DFT results

Crystal, System, Functional, Remark, Isotropic HFCC for lanthanum-139 [MHz], ¹³⁹La dipolar hyperfine term A_dip (A∥ = A_iso + 2A_dip) [MHz]
A-type lanthanum sesquioxide, "nearest-neighbor Hf_La–Zr_La pair, charge +1, spin 1/2, about Cs symmetry, nucleus: La with 7 O at 2.39 to 2.83 Å, 5.09 Å from the atom with the most spin", r²SCAN on HSE06 geometries, this charge is never the stable one; the isotropic part lacks core polarization, -11.1, 2.49